First-principles data

| formula | case | theory | remark | log10 of the uptake rate on Ru(0001) over that on SiOCH (150 °C) | log10 of the uptake rate on Ru(0001) over that on SiOCH (250 °C) | log10 of the uptake rate on Ru(0001) over that on SiOCH (350 °C) |
|---|---|---|---|---|---|---|
| bare Ru(0001) versus methylated amorphous SiO2 (a model of SiOCH), with 2.8 Si-CH3 and 1.4 OH per nm² | initial uptake of RuO4 after the inhibitor 1,3-dimethylimidazol-2-ylidene (100 Pa; a full layer wherever it stays), precursor at 10 Pa | transition-state theory on rev-vdW-DF2//r2SCAN+rVV10 (no better than guessing on published processes) | this method missed its lab check on sticking probabilities; first steps on ideal surfaces, not a film's selectivity; one patch of a glass that a learned potential made; the slab may have a lower form; this approach missed its lab check on selectivity; uptake on Ru(0001) may be too high; uptake on SiOCH may be too low | 13.8 | 11.9 | 10.6 |